Simulation summary

When the (110) surface of LiNiNbO4 (P4322) is calculated with r2SCAN+U, the E_vac − E_VBM is 6.21 eV. When the (001) face of Bi4(P2Se6)3 (P-1, #2) is calculated with r2SCAN+rVV10, the E_vac − E_VBM is 5.88 eV. We ran DFT-r2SCAN on the (102) surface of BaCuSF (P4/nmm) and found that its E_vac − E_VBM is 3.06 eV. We ran DFT-r2SCAN on the (001) surface of AgAl3As2Se2 (P-4m2) and found that its E_vac − E_VBM is 5.49 eV. We ran DFT-r2SCAN on the (100) face of Bi3In5S12 (P-1, #2) and found that its E_vac − E_VBM is 6.67 eV. We ran r2SCAN+rVV10 on the (001) face of CuIn3P2Se2 (P-4m2, #115) and found that its E_vac − E_VBM is 6.13 eV. When the (10-10) face of Sr(OH)Cl (P63mc, #186) is calculated with r2SCAN+rVV10, the E_vac − E_VBM is 6.43 eV. We ran DFT-r2SCAN on the (105) surface of BaBi2Ta2O9 (I4/mmm) and found that its E_vac − E_VBM is 6.55 eV. We ran DFT-r2SCAN on the (131) face of Na3Sr2TaO6 (C2/m, #12) and found that its E_vac − E_VBM is 3.94 eV. We ran r2SCAN+rVV10 on the (112) face of ordered Mg0.5Cd0.5Se (P-4m2, #115) and found that its E_vac − E_VBM is 6.29 eV. We ran DFT-r2SCAN on the (0001) face of Li2HfN2 (P-3m1, #164) and found that its E_vac − E_VBM is 2.30 eV. We ran r2SCAN+rVV10 on the (102) surface of CuZn2InSe4 (I-42m) and found that its E_vac − E_VBM is 5.30 eV.